DFT results

Ga3Ti2Hf3 (P63/mcm, #193) by r2SCAN → NN Ti–Ti separation 2.72 Å, d_NN(Hf–Ga) 2.73 Å
tin hexaselenohypodiphosphate (Pc, #7) by r2SCAN+rVV10 → elastic shear modulus 13.6 GPa, Young's modulus E 33.8 GPa, Poisson's ratio 0.24, theoretical density 4.90 g/cm3, modulus of hydrostatic compression 21.0 GPa, universal anisotropy index A^U 0.80; vs expt.: Sn2P2Se6 (phase not stated): density 5.11 g/cm³ (monoclinic)
PdMn2Ti3 (P4/mmm, #123) by r2SCAN → reflectance dip wavelength 650 nm, reflectivity at the dip 55 %
Ga2ZnLa (Cmcm, #63) by r2SCAN → modulus of the zinc nuclear quadrupole coupling e²Qq/h 3.84 MHz, highest nuclear quadrupole resonance frequency of zinc 1.14 MHz, EFG tensor eigenvalue V_zz for Ga 1.47 ×10²¹ V/m², EFG asymmetry parameter η at the Ga site 0.22, modulus of the gallium nuclear quadrupole coupling e²Qq/h 6.07 MHz, highest nuclear quadrupole resonance frequency of gallium 3.06 MHz
KCmTe4 (P4/nbm) by r2SCAN+rVV10 → distance to the convex hull 0.0 meV per atom, cohesive energy of the solid 3.58 eV/atom, theoretical density 6.46 g/cm3, total magnetic moment 0.00 μB per formula unit, formation energy per atom including spin-orbit coupling -1.045 eV/atom
Sn2AuSe (R-3m, #166) by r2SCAN+rVV10 → average Bader charge of Au -0.87 e, average Bader charge of Sn 0.84 e, average Bader charge of Se -0.81 e
Pd4IrTi5 (P4/mmm, #123) by r2SCAN → N(E_F) with SOC 0.86 per eV per atom
MnCdGeCl6 (P42nm, #102) by r2SCAN+U+rVV10 → ⟨V_Bader⟩(Cd) 15.9 Å³, ⟨V_Bader⟩(Mn) 11.4 Å³, ⟨V_Bader⟩(Ge) 16.3 Å³, ⟨V_Bader⟩(Cl) 29.4 Å³
Rb3Ag2FeF9 (P-3m1) by r2SCAN+U → magnetisation μ_0M 0.19 T, spin polarisation P(E_F) 100 %
NbHf3Sc3N8 (R-3m, #166) by r2SCAN → second-order elastic constant C11 467 GPa, second-order elastic constant C12 112 GPa, second-order elastic constant C13 108 GPa, second-order elastic constant C33 407 GPa, second-order elastic constant C44 157 GPa, second-order elastic constant C14 -4.2 GPa
In10RhS10 (Pbam) by r2SCAN+rVV10 → centroid of the occupied S 3p PDOS (E_F = 0) -3.03 eV
CrInNa2S4 (P2/m, #10) by r2SCAN → formation energy from the elements -1.16 eV/atom
MnBa2F6 (P-3m1, #164) by r2SCAN+U → theoretical density 5.43 g/cm3
KAgPS3 (C2/m) by r2SCAN+rVV10 → electron effective mass along b 0.24 m_0, effective mass of electrons at an angle of 5° to the crystallographic c axis 0.32 m_0, effective electron mass at 5° to the a* axis 3.1 m_0
Ba2As2O7 (P-1) by r2SCAN → elastic shear modulus 21.3 GPa, Young's modulus E 55.1 GPa, Poisson's ratio 0.30, theoretical density 4.87 g/cm3, modulus of hydrostatic compression 41.2 GPa, universal anisotropy index A^U 2.4
Na2KPO3S (Cm, #8) by r2SCAN shifted to the HSE06 gap → refractive index along the b axis at 589 nm 1.65, refractive index at 17° from [001] at a wavelength of 589 nm 1.65, refractive index at 589 nm for light polarized at 55° to a 1.76